DFT results

DFT (PBEsol) predicts that the band of the C-C stretch of CH3 bonded to C (mixed with the rock of CH3 bonded to C; bend of CH bonded to two C and Ru; one mode per cell) at the reacting site after the step O-H* + Ru(EtCp)(dmpd) → O-Ru(EtCp)* + Hdmpd (dmpd = 2,4-dimethylpentadienyl) on low-cristobalite SiO₂(101) (single-silanol coverage: 4.9 nm⁻²) (simulation cell of 1.6 nm²) (remark: not checked against measurements; the product may have lower forms) has an out-of-plane IR intensity per cell of 0.7 km/mol.

DFT (PBEsol) predicts that the band of the Ge-Si stretch of Si bonded to three Cl and Ge (mixed with the skeletal bend at Si bonded to three Cl and Ge; symmetric Si-Cl stretch of Cl bonded to Si; one mode per cell) at the reacting site after the step SiCl2(g) + Cl* → SiCl3* (at a surface Ge atom next to Ge) on chlorine-covered 2×1 silicon (001) surface (simulation cell of 2.4 nm²) (remark: not checked against measurements; the product may have lower forms; rough, from few k-points) has an infrared intensity per cell, sum of the two in-plane polarizations of 3.7 km/mol.